DFT results

| crystal | space group | system | method | remark | result |
|---|---|---|---|---|---|
| orthorhombic SiB3 | Imma | Co atom occupying a Si lattice site (Co_Si) | r2SCAN, against HSE06's band edges | - | EC − ED 1.81 eV; acceptor ionisation energy (EA − EV) 1.12 eV; ionisation energy of the defect's deepest level with respect to the closer band edge 1.06 eV |
| wurtzite CdTe | P63mc | Cl interstitial (Cl_i) | r2SCAN, against HSE06's band edges | - | EC − ED 1.07 eV; acceptor ionisation energy (EA − EV) 0.48 eV; ionisation energy of the defect's deepest level with respect to the closer band edge 0.48 eV |
| tetragonal Ag2MgGeSe4 | I-4 | B atom occupying a Ge lattice site (B_Ge) | r2SCAN+rVV10, against HSE06's band edges | - | EC − ED 1.50 eV; acceptor ionisation energy (EA − EV) 0.12 eV; ionisation energy of the defect's deepest level with respect to the closer band edge 0.12 eV |
| α-SrSiO3 | C2/c | Ag interstitial (Ag_i) | r2SCAN, against HSE06's band edges | - | EC − ED 1.84 eV; acceptor ionisation energy (EA − EV) 4.85 eV; ionisation energy of the defect's deepest level with respect to the closer band edge 1.84 eV |
| rhombohedral Li2TaNbO6 | R3 | Li interstitial (Li_i) | r2SCAN, against HSE06's band edges | - | EC − ED 0.66 eV; ionisation energy of the defect's deepest level with respect to the closer band edge 0.66 eV |
| γ-Ca2GeO4 | - | P interstitial (P_i) | r2SCAN, against HSE06's band edges | - | EC − ED 2.36 eV; acceptor ionisation energy (EA − EV) 3.87 eV; ionisation energy of the defect's deepest level with respect to the closer band edge 2.63 eV |
| tetragonal Mg2SnGeP4 | I-4 | vanadium atom occupying a Ge lattice site | r2SCAN, against HSE06's band edges | - | EC − ED 1.73 eV; acceptor ionisation energy (EA − EV) 1.16 eV; ionisation energy of the defect's deepest level with respect to the closer band edge 1.11 eV; photon energy ħω_max at the maximum of the defect emission band 1.01 eV; classical capture barrier 1.64 eV |
| In6SnBr8 | R-3 | Zn on In's site | r2SCAN+rVV10, against HSE06's band edges | - | EC − ED 1.02 eV; acceptor ionisation energy (EA − EV) 1.77 eV; ionisation energy of the defect's deepest level with respect to the closer band edge 1.02 eV |
| monoclinic Tl2HfS3 | P21/m | S monovacancy (V_S) | r2SCAN+rVV10, against HSE06's band edges | - | EC − ED 0.37 eV; ionisation energy of the defect's deepest level with respect to the closer band edge 0.54 eV |
| tetragonal GaGe2Sb | I-42d | Br interstitial (Br_i) | a hydrogen-like model (on r2SCAN+rVV10's band mass) | a hydrogen-like estimate | EC − ED 0.00 eV; ionisation energy of the defect's deepest level with respect to the closer band edge 0.00 eV |
| 24R-SiC | R3m | Hg on Si's site | r2SCAN, against HSE06's band edges | - | EC − ED 1.94 eV; acceptor ionisation energy (EA − EV) 1.24 eV; ionisation energy of the defect's deepest level with respect to the closer band edge 1.24 eV; photon energy ħω_max at the maximum of the defect emission band 1.15 eV; classical capture barrier 1.55 eV |
| orthorhombic ordered CdSe0.25S0.75 | Pmn21 | O interstitial (O_i) | r2SCAN, against HSE06's band edges | - | EC − ED 1.37 eV; ionisation energy of the defect's deepest level with respect to the closer band edge 0.64 eV |
| trigonal AlSiCN | P3m1 | Fe interstitial (Fe_i) | r2SCAN, against HSE06's band edges | - | EC − ED 2.32 eV; acceptor ionisation energy (EA − EV) 3.39 eV; ionisation energy of the defect's deepest level with respect to the closer band edge 2.09 eV |
| orthorhombic Zn2TaN3 | Cmc21 | Cd interstitial (Cd_i) | r2SCAN, against HSE06's band edges | - | EC − ED 0.72 eV; ionisation energy of the defect's deepest level with respect to the closer band edge 0.72 eV |
| triclinic ordered Ga0.5Al1.5O3 | P-1 | S interstitial (S_i) | r2SCAN, against HSE06's band edges | - | EC − ED 3.58 eV; acceptor ionisation energy (EA − EV) 4.57 eV; ionisation energy of the defect's deepest level with respect to the closer band edge 2.18 eV |
| Mg3HgS4 | P-43m | interstitial Cu | r2SCAN, against HSE06's band edges | - | EC − ED 0.08 eV; acceptor ionisation energy (EA − EV) 2.89 eV; ionisation energy of the defect's deepest level with respect to the closer band edge 0.22 eV |
| GeAs4Se7 | P-3m1 | Fe on Ge's site | r2SCAN+rVV10, against HSE06's band edges | - | EC − ED 0.34 eV; ionisation energy of the defect's deepest level with respect to the closer band edge 0.34 eV |
| triclinic ordered Sb2Se2.625S0.375 | P-1 | Li interstitial (Li_i) | r2SCAN+rVV10, against HSE06's band edges | - | EC − ED 0.13 eV; acceptor ionisation energy (EA − EV) 1.34 eV; ionisation energy of the defect's deepest level with respect to the closer band edge 0.13 eV |
| Mg2SeS | P-4m2 | interstitial Pd | r2SCAN, against HSE06's band edges | - | EC − ED 2.49 eV; ionisation energy of the defect's deepest level with respect to the closer band edge 1.34 eV |
| rhombohedral ordered ZnSe0.25S0.75 | R3m | F interstitial (F_i) | r2SCAN, against HSE06's band edges | - | EC − ED 2.49 eV; acceptor ionisation energy (EA − EV) 0.23 eV; ionisation energy of the defect's deepest level with respect to the closer band edge 0.23 eV |
| rhombohedral CdGaSbTe | R3m | Li interstitial (Li_i) | a hydrogen-like model (on r2SCAN+rVV10's band mass) | a hydrogen-like estimate | EC − ED 0.00 eV; ionisation energy of the defect's deepest level with respect to the closer band edge 0.00 eV |
| MgHg2S3 | Imm2 | interstitial Cl | r2SCAN+rVV10, against HSE06's band edges | - | EC − ED 0.15 eV; acceptor ionisation energy (EA − EV) 1.38 eV; ionisation energy of the defect's deepest level with respect to the closer band edge 0.34 eV |
| β-GaS | P63/mmc | interstitial Li | a hydrogen-like model (on r2SCAN+rVV10's band mass) | a hydrogen-like estimate | EC − ED 0.11 eV; ionisation energy of the defect's deepest level with respect to the closer band edge 0.11 eV |
| CuInSnSe4 | I-4 | interstitial H | r2SCAN, against HSE06's band edges | - | EC − ED 0.17 eV; ionisation energy of the defect's deepest level with respect to the closer band edge 0.17 eV; acceptor ionisation energy (EA − EV) 1.14 eV; E_f(H_i⁺, EF = E_VBM) 0.61 eV |
| cubic LaY3O6 | Ia-3 | Zn interstitial (Zn_i) | r2SCAN, against HSE06's band edges | - | EC − ED 1.18 eV; acceptor ionisation energy (EA − EV) 4.60 eV; ionisation energy of the defect's deepest level with respect to the closer band edge 1.18 eV |
| y-Y2Si2O7 | - | Ni interstitial (Ni_i) | r2SCAN, against HSE06's band edges | - | EC − ED 2.76 eV; acceptor ionisation energy (EA − EV) 5.73 eV; ionisation energy of the defect's deepest level with respect to the closer band edge 3.06 eV |
| monoclinic La2Ti2O7 | - | Ta atom occupying a Ti lattice site (Ta_Ti) | r2SCAN, against HSE06's band edges | - | EC − ED 0.37 eV; ionisation energy of the defect's deepest level with respect to the closer band edge 0.37 eV |
| HfTiO4 | P-1 | interstitial Se | r2SCAN, against HSE06's band edges | - | EC − ED 2.28 eV; acceptor ionisation energy (EA − EV) 3.42 eV; ionisation energy of the defect's deepest level with respect to the closer band edge 2.30 eV |
| wurtzite ZnO | - | N interstitial (N_i) | r2SCAN, against HSE06's band edges | - | EC − ED 0.60 eV; ionisation energy of the defect's deepest level with respect to the closer band edge 0.60 eV |
| monoclinic Y3BiS6 | P21/m | F atom occupying a S lattice site (F_S) | r2SCAN, against HSE06's band edges | - | EC − ED 0.21 eV; acceptor ionisation energy (EA − EV) 2.45 eV; ionisation energy of the defect's deepest level with respect to the closer band edge 0.21 eV |
| monoclinic Be2Si2As3P | C2 | Bi atom occupying a Si lattice site (Bi_Si) | r2SCAN, against HSE06's band edges | - | EC − ED 0.57 eV; acceptor ionisation energy (EA − EV) 1.50 eV; ionisation energy of the defect's deepest level with respect to the closer band edge 0.57 eV; photon energy ħω_max at the maximum of the defect emission band 0.89 eV; classical capture barrier 1.39 eV |
| orthorhombic Ag2CdGeS4 | Pna21 | Al atom occupying a Ge lattice site (Al_Ge) | r2SCAN, against HSE06's band edges | - | EC − ED 1.81 eV; acceptor ionisation energy (EA − EV) 0.20 eV; ionisation energy of the defect's deepest level with respect to the closer band edge 0.20 eV |